First-principles data

LAK on r2SCAN geometries predicts that an O atom (bonded to 1 In, 1 Ga and 1 Zn; 3.58 Å from the defect) at an O vacancy holding two H (charge +2; as one H on metal and a hydroxyl; the missing O was bonded to 2 In and 2 Zn; nearest metals In at 2.2 Å, In at 2.6 Å, Zn at 2.7 Å, Zn at 3.0 Å and In at 3.8 Å) in a-InGaZnO (In:Ga:Zn = 2:1:2) (remark: such values missed their lab check; a learned potential made the glass; the structure isn't a minimum in HSE06) has a quadrupole coupling C_Q of ¹⁷O of 4.47 MHz. rev-vdW-DF2 predicts that SiI(ads) on the mixed Sc–Si termination of ScSi(010) (unit cell edges c < a < b) (remark: this method missed its lab check; the program warned about an electronic state; some starts fell apart, so it may be short-lived) has a formation energy (against SiH4(g), HI(g) and H2(g)) of -2.35 eV. r2SCAN+rVV10 predicts that the reaction W(CO)6 → W(CO)5* + CO (neutral ligand's displacement) on SiO2(101) surface (α-cristobalite) bearing 4.9 OH/nm² as single silanols (periodic surface cell, 1.63 nm²) (remark: not checked against measurements) has an activation barrier (from the adsorbed state) of 1.53 eV, a transition-state energy (relative to the separated reactants) of 0.97 eV, a reverse barrier (from the adsorbed products) of 0.70 eV and an overall barrier (largest rise from any state to a later one, desorption included) of 1.53 eV. r2SCAN meta-GGA predicts that H migration by the interstitial mechanism in anatase TiO2 (I41/amd) (path: the lowest for long-range travel within one plane, charge +1) (remark: a rival form or path lies close; not checked against measurements) has a migration volume (positive if pressure raises the barrier) of 0.7 Å³, a slope of the migration barrier with tensile biaxial strain in the (001) plane of -34 meV/%, a slope of the migration barrier with tensile strain under uniaxial stress along [100] (minimum over orientations) of -32 meV/% and a slope of the migration barrier with tensile strain under uniaxial stress along [100] (maximum over orientations) of 5 meV/%. r2SCAN + Boltzmann transport with a constant relaxation time gives CrB4 (Immm, No. 71) (r²SCAN geometry, a < b < c setting) (remark: this method missed its lab check on Hall coefficients for a constant mean free path; the lattice has imaginary phonons at 295 K in one or more functionals; so anisotropic that a polycrystal's value can lie far from the mean) an ordinary weak-field Hall coefficient at 295 K (negative if electron-like) (field along a) of 9.31 ×10⁻¹⁰ m³/C, an ordinary weak-field Hall coefficient at 295 K (negative if electron-like) (field along b) of -4.30 ×10⁻¹⁰ m³/C, an ordinary weak-field Hall coefficient at 295 K (negative if electron-like) (field along c) of -22.1 ×10⁻¹⁰ m³/C and an ordinary weak-field Hall coefficient at 295 K (negative if electron-like) (averaged over directions) of -5.69 ×10⁻¹⁰ m³/C. B2GP-PLYP-D3(BJ)//ωB97X-D3(BJ) predicts that the process e⁻ + VO(NH2) → VO + NH2⁻ (dissociative attachment, gas phase) (remark: not checked against measurements) has a thermochemical threshold energy at 0 K of 2.65 eV. r2SCAN-D4//ωB97X-D3(BJ) gives the SiFClI⁻ + Br dissociation channel of electron attachment to an isolated SiFClBrI molecule (remark: not checked against measurements) a thermochemical threshold energy at 0 K of 1.05 eV. HSE06 hybrid DFT gives the N_{O}–F_{O} pair in ZnO (charge +1, spin 1/2, about Cs symmetry, nucleus: Zn with 1 N at 1.91 Å and 2 O at 1.92 Å, 1.91 Å from the atom with the most spin) a quadrupole coupling eQVzz/h of ⁶⁷Zn of 45.6 MHz, a field-gradient asymmetry η of 0.40, a net spin on the atom (in its Voronoi cell) of 0.013 electrons, a net s spin on the atom (in its PAW sphere) of -0.008 electrons, a net p spin on the atom (in its PAW sphere) of -0.007 electrons and a net d spin on the atom (in its PAW sphere) of 0.026 electrons. RPBE//r2SCAN+rVV10 predicts that the reaction Li* + F* + HI(g) → Li vacancy + LiI(g) + HF(g) at a top Li atom (originally bonded to 5 F) on (100) surface of LiF (1.18 nm^2 surface supercell) (remark: r2SCAN+rVV10 missed its lab check on which materials etch) has an overall reaction energy per atom removed of 2.83 eV. r2SCAN+rVV10 predicts that the reaction Mo(MeCp)(CO)2(NO) → Mo(MeCp)(CO)(NO)* + CO (Mo(MeCp)(CO)2(NO) = dicarbonyl(methylcyclopentadienyl)(nitrosyl)molybdenum) at a full inhibitor layer of acetylacetone (enol) (bound by Hacac + NH2* → C5H7O2* + NH3; 3.4 per nm²) on amorphous Si3N4 film surface with NH2 and NH site densities of 4.3 and 4.3 nm⁻², respectively (simulation cell cross-section 1.16 nm²) (remark: not checked against measurements; from a constrained structure, not a true saddle; its edge-sharing tetrahedra may be unusually reactive; one patch of a glass that a learned potential made; the slab has a lower form) has a transition-state energy (relative to the separated reactants) of 4.13 eV, an activation barrier (from the adsorbed state) of 4.77 eV and a shift of the transition-state energy by the inhibitor (inhibited less uninhibited surface, each at its best site) of 3.73 eV. PBEsol on r2SCAN geometries gives interstitial Cu at the (0001) extrinsic stacking fault in GaN (P6_3mc, No. 186) (in the q = +1 charge state) (remark: not checked against measurements) a segregation energy (on the lowest site in or beside the fault, negative if bound, from the side of the polar fault on which the guest's energy is lower) of -0.067 eV. DFT (PBEsol) predicts that Ta at the coincidence interface of Mo(110) with Ta-terminated WC-type TaN(0001) (one solute per 1.05 nm² of interface, lattice-matched at 15:14 surface cells with a 0.4° twist, mismatch strain of 1.4% and -0.7% taken up by TaN) (remark: the same calculation in r2SCAN missed its lab check; an idealized interface, with no sites tried inside the TaN) has a Rice-Wang change in the work of separation per solute atom (negative if embrittling) (solute on the TaN fracture surface) of 2.10 eV. ωB97X-D3(BJ) gives gaseous PI2⁻ (singlet, anion of: phosphorus diiodide) a zero-point energy of 0.046 eV. r2SCAN+rVV10 on rescaled rev-vdW-DF2 geometries predicts that substitutional Al at a site 2.2 Å below the Rh(111) surface (remark: the same calculation in rev-vdW-DF2 missed its lab check on pure metals; the slab may have a lower magnetic state) has a substitution energy (Al taken from solid Al, Rh returned to solid Rh) of -2.24 eV and a segregation energy (from the like site 4.3 Å deep, negative if this site is favored) of -0.49 eV. r2SCAN+rVV10 gives adsorbed H2S on bare Ru(0001) (intact molecule, surface coverage 0.99 nm^-2) (remark: at best metastable, as a reacted form is lower in r2SCAN+rVV10) a net Bader charge on the adsorbate of -0.03 e and a work function change on adsorption of -0.76 eV. transition-state theory on r2SCAN+rVV10 predicts that the reaction Ru(tmm)(CO)3 → Ru(tmm)(CO)2* + CO* (Ru(tmm)(CO)3 = tricarbonyl(trimethylenemethane)ruthenium) at a full inhibitor layer of pyrrole (bound by pyrrole → C4H4N* + ½ H2; 3.9 per nm²), less one molecule per cell, on clean TiN(100) (1.78 nm² periodic slab, gas held at 10 Pa) (remark: not checked against measurements; no saddle was found; the inhibitors move aside, over an unknown barrier; the product can fall back, so it assumes a further step that takes 1 s; the products lie above the transition state; with estimated vibrations) has a log10 of the net rate per site in s⁻¹, ignoring competing reactions (150 °C) of -14.7, a log10 of the net rate per site in s⁻¹, ignoring competing reactions (250 °C) of -14.0 and a log10 of the net rate per site in s⁻¹, ignoring competing reactions (350 °C) of -13.9. harmonic transition-state theory on rev-vdW-DF2 predicts that the reaction CH3OH* + Cl* → CH3O* + HCl* on Ni(111) (remark: this method missed its lab check on barriers) has a log10 of the forward rate constant in s⁻¹ (200 °C, per site at unit coverages) of 1.0, a log10 of the forward rate constant in s⁻¹ (300 °C, per site at unit coverages) of 3.1, a log10 of the forward rate constant in s⁻¹ (400 °C, per site at unit coverages) of 4.7 and a log10 of the backward rate constant in s⁻¹ (300 °C, per site at unit coverages) of 10.7. r2SCAN + Boltzmann transport with a constant relaxation time predicts that Pt5TlP (P4/mmm) (r2SCAN structure) (remark: this method missed its lab check on Hall coefficients for a constant mean free path; a component's sign depends on the scattering that is assumed) has an ordinary weak-field Hall coefficient at 295 K (negative if electron-like) (field along a) of 5.96 ×10⁻¹⁰ m³/C, an ordinary weak-field Hall coefficient at 295 K (negative if electron-like) (field along c) of 9.88 ×10⁻¹⁰ m³/C and an ordinary weak-field Hall coefficient at 295 K (negative if electron-like) (averaged over directions) of 7.26 ×10⁻¹⁰ m³/C. r2SCAN+rVV10 predicts that the reaction [C2H5O]* + HfCp(NMe2)3 → NMe2* + [C2H5O]Hf(C5H5)(NMe2)2 (HfCp(NMe2)3 = (cyclopentadienyl)tris(dimethylamido)hafnium) at a full inhibitor layer of ethanol (bound by EtOH → C2H5O* + ½ H2; 4.7 per nm²) on clean copper (111) surface (simulation cell cross-section 1.48 nm²) (remark: an unconfirmed saddle) has a Bader charge of the reacting Cu atom at the transition state of 0.46 e, a Bader charge of the reacting O atom at the transition state of -1.24 e, a Bader charge of the reacting Hf atom at the transition state of 2.40 e and a Bader charge of the reacting N atom at the transition state of -1.16 e. r2SCAN meta-GGA predicts that Ti3SiC2 (P6_3/mmc, No. 194) has a lattice constant a of 3.067 Å, a lattice constant c of 17.681 Å and an energy of formation (against diamond) of -0.97 eV/atom. Measurements on it find a = 3.068, c = 17.67 Å (Ti3SiC2 type). detailed balance with unit sticking on optB88-vdW//rev-vdW-DF2 predicts that Si3H8 adsorbed on Si-terminated MnP-type RhSi(011) (axes b < a < c) (remark: the same calculation in rev-vdW-DF2 missed its lab check on binding energies; some starts fell apart, so it may be short-lived) has a log10 of the desorption rate constant in s⁻¹ (200 °C) of 9.6, a log10 of the desorption rate constant in s⁻¹ (300 °C) of 11.3 and a log10 of the desorption rate constant in s⁻¹ (400 °C) of 12.4. harmonic transition-state theory on r2SCAN+rVV10//rev-vdW-DF2 gives *CH3CCH → *CH3CC + *H on Mo3Si(110) (Si-terminated) (remark: the same calculation in rev-vdW-DF2 missed its lab check on barriers) a log10 of the forward rate constant in s⁻¹ (200 °C) of 2.6, a log10 of the forward rate constant in s⁻¹ (300 °C) of 4.4, a log10 of the forward rate constant in s⁻¹ (400 °C) of 5.7, a log10 of the backward rate constant in s⁻¹ (300 °C, per site at unit coverages) of 9.2 and a log10 of the reaction probability per collision from the gas (300 °C) of 0.0. ωB97M-V/C-PCM//B3LYP-D4 predicts that the cleavage of the Si–O bond by aqueous NH2O⁻ in the SiF3-OSi(OH)3 cluster model of SiO2 (3 extra explicit H2O, [etchant] = 1 M, associative pathway) (remark: this method missed its lab check; in ωB97M-V/SMD it lies below a neighboring minimum, so is no barrier from that side) has a Gibbs energy of the second transition state relative to the separated reactants (Si-O forms, 25 °C) of -70.4 kJ/mol and a Gibbs energy of the third transition state relative to the separated reactants (H transfer, 25 °C) of -73.3 kJ/mol. RPBE on rescaled r2SCAN geometries gives a self-supporting film (orientation (001), thickness 0.84 nm) of NiSi (Pnma, No. 62) (atomic layers: 12, termination: Si on Ni (both surfaces), as-cut outer layer spacing: 0.59 Å, adsorbate: F (ordered, top surface), coverage: 5.9 atoms/nm²) a density of states at the Fermi level (per atom of the conductor) of 0.470 states/(eV atom). DFT (PBEsol) gives monoclinic (P21/c) Hf0.5Zr0.5O2 with Al on 6.25% of the cation sites, compensating vacancies on 1.56% of the O sites and uncompensated vacancies on 1.56% of the O sites (stress-free, one quasi-random Hf15Zr15Al2O62 cell) (remark: not checked against measurements) a mean static permittivity (at fixed strain) of 19.2, a mean optical permittivity of 5.31, a lowest principal static permittivity (at fixed strain) of 15.9, a middle principal static permittivity (at fixed strain) of 19.9 and a highest principal static permittivity (at fixed strain) of 21.7. LAK on r2SCAN geometries predicts that an O vacancy (charge +1) in amorphous In-Ga-Zn oxide (In:Ga:Zn = 5:1:3) (remark: not checked against measurements; a learned potential made the glass; such forms are almost never the stable ones; most sites may ionize in a larger cell; some sites aren't minima in HSE06; some sites ionize in HSE06) has a standard deviation of the whole ESR pattern from In, Ga and H hyperfine splittings (mean over 15 sites) of 166.3 mT, a standard deviation of the whole ESR pattern from In, Ga and H hyperfine splittings (lowest of 15 sites) of 18.7 mT, a standard deviation of the whole ESR pattern from In, Ga and H hyperfine splittings (highest of 15 sites) of 425.2 mT and a scatter (1σ) of the standard deviation of the whole ESR pattern from In, Ga and H hyperfine splittings (over 15 sites) of 134.1 mT. HSE06 on r2SCAN geometries predicts that an O atom (bonded to 3 In and 1 Zn; 3.78 Å from the defect) at interstitial H (charge +1; as a hydroxyl; nearest metals Zn at 2.6 Å, Zn at 2.6 Å, Zn at 2.7 Å, In at 2.9 Å and Ga at 3.1 Å) in a-InGaZnO4 (cooling rate 270 K/ps) (remark: such values missed their lab check; a learned potential made the glass) has a quadrupole coupling C_Q of ¹⁷O of -1.99 MHz. HSE06 hybrid DFT gives the O_{i}–O_{i} pair in monoclinic HfO2 (P2_1/c, No. 14) (charge -1, spin 1/2, about C1 symmetry, nucleus: O with 1 O at 2.01 Å and 3 Hf at 2.08 to 2.25 Å, 2.01 Å from the atom with the most spin) (remark: this charge is never the stable one) an isotropic ¹⁷O hyperfine coupling a of -52.6 MHz, an axial ¹⁷O hyperfine coupling b (A∥ = a + 2b) of -69.2 MHz, a quadrupole coupling eQVzz/h of ¹⁷O of -4.41 MHz, a field-gradient asymmetry η of 0.35, a net spin on the atom (in its Voronoi cell) of 0.409 electrons and a net s spin on the atom (in its PAW sphere) of 0.009 electrons. r2SCAN meta-GGA gives a Zn atom (bonded to 5 O; to 4 O without the defect; 2.55 Å from the defect) at interstitial H (charge -1; as a hydroxyl; nearest metals Zn at 2.2 Å, Ga at 2.3 Å, Zn at 2.5 Å, Zn at 2.6 Å and Zn at 2.7 Å) in amorphous Ga-Zn oxide (Ga:Zn = 1:5) (remark: such values missed their lab check; a learned potential made the glass; metals trap two of the electrons, and in HSE06 such forms are almost never as stable as charge +1; includes a lasting rearrangement of the glass) a quadrupole coupling C_Q of ⁶⁷Zn of 22.8 MHz and a field-gradient asymmetry η of 0.53. r2SCAN + Kubo-Greenwood on PBEsol geometries predicts that Ta30Si45N25 in amorphous form (melt-quench model, fixed atomic positions) (remark: this method missed its lab check on glasses; such Si-rich glasses come out far too low; a learned potential made the glass) has a residual resistivity of 286 μΩ cm. DFT-LDA gives O-substituted wurtzite Ga0.75Sc0.25N (anion-site fraction 6.25%) with compensating cation vacancies (cation-site fraction 2.08%) (relaxed lattice parameters and positions (zero stress), one Ga35Sc12N45O3 SQS, no configurational averaging) (remark: not checked against measurements) a longitudinal sound speed along c at open circuit of 7.09 km/s. optB88-vdW//rev-vdW-DF2 predicts that the loss of one F atom from adsorbed AlHF to the Al/Rh-terminated RhAl(110) surface, leaving AlH* and F* (remark: this method puts whole depositions too far uphill; a bond is so stretched that an adsorbate may be little more than its pieces) has a reaction energy (each species adsorbed separately) of 1.18 eV.